First-principles data

- triclinic La₃NiGeS₇ (P1, #1): DFT (r2SCAN) maximum local spin magnetic moment μ_spin within a sphere 1.02 Bohr magnetons
- Cs3CeSc2S6 (C2/m): r2SCAN+rVV10 cell volume per atom 27.5 A^3/atom
- tetragonal Mg₆ZnIn intermetallic (P4/mmm, #123): DFT (r2SCAN) Vzz(In) 1.51 ×10²¹ V/m², EFG asymmetry (In) 0.00, In quadrupolar coupling magnitude 28.1 MHz, highest nuclear quadrupole resonance frequency of indium 4.69 MHz
- monoclinic MoP₂O₇ (C2, #5): hybrid DFT (HSE06) computed minimum direct energy gap 1.99 eV
- RhZn2In (I4/mmm): DFT (r2SCAN) CIELAB lightness L* 75, CIE a* -1, CIELAB yellow-blue coordinate b* -2, CIELAB chroma 2
- monoclinic Mn₂VSbO₆ (P2₁/c, #14): r2SCAN+U elastic modulus c44 80.3 GPa, elastic modulus c55 78.8 GPa, elastic modulus c66 87.6 GPa, elastic modulus c15 -0.2 GPa, elastic modulus c25 -2.3 GPa, elastic modulus c35 2.3 GPa
- monoclinic Y₃Ni₂Ga₄ intermetallic (C2/m, #12): DFT (r2SCAN) elastic modulus c11 162 GPa, elastic modulus c12 68.1 GPa, elastic modulus c13 45.3 GPa, elastic modulus c22 165 GPa, elastic modulus c23 68.5 GPa, elastic modulus c33 139 GPa
- CsPb2F7 (Cmmm): DFT (r2SCAN) Fermi-level DOS including spin-orbit effects 0.24 per eV per atom
- black P (Cmce): r2SCAN+rVV10 Vzz(P) -8.13 ×10²¹ V/m², EFG asymmetry (P) 0.07
- U2Pd2Sn (P4/mbm): DFT (r2SCAN) mean Bader effective charge QB of U 1.45 e, mean Bader effective charge QB of Pd -1.16 e, mean Bader effective charge QB of Sn -0.58 e
- Mg5In6 (C2/m): DFT (r2SCAN) spectral width of the indefinite-permittivity range 0.00 eV, average interband ε₂ between 800 and 2500 nm 73
- monoclinic Sr₂YAgSe₄ (strontium yttrium silver selenide) (P2/m, #10): r2SCAN+rVV10 elastic modulus c46 8.5 GPa
- monoclinic KLi₃Np₂S₆ (potassium lithium neptunium sulfide) (C2/m, #12): DFT (r2SCAN) energy above the hull (EAH) 75 meV atom⁻¹, atomization energy per atom 4.34 eV atom⁻¹, crystallographic density Dx 4.23 g/cm^3, spin-orbit-corrected formation energy per atom -1.663 eV atom⁻¹
- orthorhombic Sc₆Ir₅Ga intermetallic (Immm, #71): DFT (r2SCAN) nearest-neighbour Sc–Ir distance 2.78 Å, nearest-neighbour Sc–Ga distance 2.81 Å
- tetragonal Zn₂GeTe₄ (I4̄2m, #121): GW (G0W0@r2SCAN) computed minimum direct energy gap 1.80 eV, Z factor at the valence band edge 0.77, Z_CBM 0.78, computed band gap with SOC 1.13 eV, computed minimum vertical band gap in the presence of SOC 1.54 eV
- Ni2Rh4GaAl (P4/mmm): DFT (r2SCAN) real permittivity ε′ at 633 nm 0.45, ε″(633 nm) 36